First-principles data

Crystal, Space group, System, Method, Remark, ΔH_sol (elemental solute reference) [eV]
Ti2In5, P4/mbm, dilute Mn solute, r2SCAN, it replaces Ti; with a chemical potential of -0.88 eV for the replaced atom, -0.03
CoPt3, Pm-3m, dilute Al solute, r2SCAN, it replaces Co; with a chemical potential of -0.44 eV for the replaced atom, -2.62
ScV2Al20, Fd-3m, dilute Si solute, r2SCAN, it replaces Al; with a chemical potential of 0.0 eV for the replaced atom, 0.48
NaLuPd₆O₈, Pm-3, isolated Cu impurity, r2SCAN, it replaces Pd; with a chemical potential of -0.17 eV for the replaced atom, -0.45
Ti₅Si₃, P6₃/mcm, dilute substitutional B impurity at the Si site, r2SCAN, with a chemical potential of -2.13 eV for the replaced atom, -0.92
Cu₂GeS₃, Imm2, isolated As impurity, r2SCAN, it replaces S; with a chemical potential of -0.6 eV for the replaced atom, 0.02
Ba4Si23, Pm-3n, dilute Sn solute, r2SCAN, it replaces Ba; with a chemical potential of -1.37 eV for the replaced atom, -0.78
BaIr₂Al₉, P6/mmm, isolated Ru impurity, r2SCAN, it replaces Ir; with a chemical potential of -3.04 eV for the replaced atom, -2.27
CeRhAl, Pnma, isolated Si impurity, r2SCAN, it replaces Al; with a chemical potential of -1.05 eV for the replaced atom, -1.42
Ca2Pd5Cu2In, P4/mbm, dilute Zn solute, r2SCAN, it replaces Cu; with a chemical potential of -0.03 eV for the replaced atom, -0.65
Ni₂Ta₉S₆, P-62m, isolated Mn impurity, r2SCAN, it replaces Ni; with a chemical potential of -0.58 eV for the replaced atom, 0.28
B2 FeCo, -, isolated Mg impurity, r2SCAN, it replaces Fe; with a chemical potential of -0.43 eV for the replaced atom, 0.26